With r²SCAN, we obtain for CaCo$_{2}$GeSi (I4mm, No. 107) an E$_{form}$ of -0.49 eV atom⁻¹.

With HSE, we obtain for Rh$_{2}$Zn (Fd-3m, No. 227) an E$_{form}$ of 0.05 eV atom⁻¹.

With GGA-PBEsol, we obtain for Mo3Ag (Cmmm) an E$_{form}$ of 0.23 eV atom⁻¹.

Calculations on AuBaGe$_{3}$ (I4mm, No. 107) with WC yield an E$_{form}$ of -0.53 eV atom⁻¹.